DFT results

Q: What does DFT (PBEsol) give for ZnGa2S2TeSe (P1)?
A: The onset of the high-absorption region (α ≥ 10/μm) is 2.316 eV, the reflectance R at λ = 589 nm is 30.98 %, the RI at 589 nm is 3.496, the optical extinction coefficient at a wavelength of 589 nm is 0.216, the RI at 193 nm is 1.821 and the optical extinction coefficient at a wavelength of 193 nm is 2.254.

Task: estimate the HISS result for In7Pb5 (Pmm2).
Answer: calculated band gap E_g 0.00 eV